Formula, Symmetry, Case, Functional, Result, experimental value
AgGaSe2, No. 156, -, DFT (LDA), DOS within ~0.2 eV of EF 0.103 states/eV per atom, -
CaCoNiSn2, No. 119, -, DFT (LDA), DOS within ~0.2 eV of EF 0.777 states/eV per atom; spin polarization P close to the Fermi level -7.55 %; Hill-averaged shear modulus GH 18.71 GPa; isotropic Young's modulus in the Voigt–Reuss–Hill (VRH) scheme 52.41 GPa; elastic stiffness constant C11 115.7 GPa; elastic stiffness constant C12 55.52 GPa, -
TaVSi2As2, No. 99, +2.4% isotropic strain within the (110) plane, DFT-PBEsol, DOS within ~0.2 eV of EF 0.265 states/eV per atom; energy relative to the unstrained structure 20.35 meV per atom; average in-plane stress (σxx + σyy)/2 (tensile > 0) 8.669 GPa, -
WB, No. 141, in the unit cell of MnB, DFT-PBEsol, DOS within ~0.2 eV of EF 0.218 states/eV per atom; Hill-averaged shear modulus GH 441.4 GPa; isotropic Young's modulus in the Voigt–Reuss–Hill (VRH) scheme 1138 GPa; elastic stiffness constant C11 1251 GPa; elastic stiffness constant C12 701.6 GPa; elastic stiffness constant C13 652.4 GPa, "unstrained WB (β, orthorhombic Bf CrB-type, Cmcm): Young's modulus 608 GPa"